| Formula | System | Method | Remark | Overall reaction energy, normalized per atom removed [eV] |
|---|---|---|---|---|
| α-AlF₃(011̄2), 5c site | reaction Al* + 3 F* + 2 HNMe2(g) → Al vacancy + AlF(NMe2)2(g) + 2 HF(g) at a top Al atom (originally bonded to 5 F), 1.92 nm² supercell | rev-vdW-DF2//r²SCAN+rVV10 | r2SCAN+rVV10 missed its lab check on which materials etch | 6.67 |
| β-ZrF₄(100) decorated with a single ZrF₄ unit | reaction Zr* + 4 F* + 2 Hhfac(g) → ZrF2(hfac)2(g) + 2 HF(g) at the added Zr atom (originally bonded to 6 F), 1.54 nm² supercell | RPBE//r²SCAN+rVV10 | r2SCAN+rVV10 missed its lab check on which materials etch | 0.21 |
| fluorinated (0001)-oriented alpha-phase Al₂O₃, fluorine areal density 15.3×10¹⁴ cm⁻² | reaction Al* + 3 F* + 3 Sn(acac)2(g) → Al vacancy + Al(acac)3(g) + 3 SnF(acac)(g) at a top Al atom (originally bonded to 3 O and 3 F), 1.37 nm² supercell | r²SCAN+rVV10 | this method missed its lab check on which materials etch | 2.96 |